DFT results

The (10-11) face of rhombohedral YKTe2 (space group R-3m) was studied in r2SCAN+rVV10, where its γ_surf equals 0.55 J/m2.
The (111) face of half-Heusler InLiGe (space group F-43m) was studied in r2SCAN meta-GGA, where its γ_surf equals 0.71 J/m2.